| crystal | case | functional | remark | result |
|---|---|---|---|---|
| gaseous SiCl3(OiPr)⁻ | doublet, anion of: trichloro(isopropoxy)silane | ωB97X-D3(BJ) | - | Hirshfeld charge on Si 0.22 e; least positive Hirshfeld partial charge among the chlorine atoms -0.34 e; maximum Hirshfeld partial charge among the Cl atoms -0.24 e; Hirshfeld charge of the isopropoxy group -0.29 e; unpaired spin population on silicon from Hirshfeld analysis 0.53; minimum stockholder (Hirshfeld) spin population at an individual Cl atom 0.06 |
| gaseous WCl(OH) | name: chloro(hydroxo)tungsten | binary-encounter-Bethe (BEB) theory on Hartree-Fock orbitals with an ωB97M-V threshold | not checked against measurements; Hartree-Fock's electronic state may differ from DFT's; a ground state's spin is unsure | maximum of the total ionization cross section σ_ion(E) for electron collisions 9.88 Å²; electron energy E_max at peak ionization cross section 72 eV |
| interstitial Sr impurity in hydrogenated silicon nitride dielectric (amorphous SiN:H, [H] = 20 at.%) | charge state 0, averaged over cells | HSE06 on r²SCAN geometries | not checked against measurements; the glass is a bond-switching model; a lower path may be missing; the guest binds to a flaw of the glass in some cells | Em (10 Å, from lowest-energy site) 3.57 eV |
| the 180° domain wall on (31-40) in wurtzite AlN | an IDB* with a kink every 3½ cells, whose step moves those kinks, at +4% biaxial strain across the polar axis | HSE06 on r²SCAN+rVV10 geometries | not checked against measurements | wall energy 223.9 mJ/m²; domain-wall motion barrier per unit wall area 92.9 mJ/m² |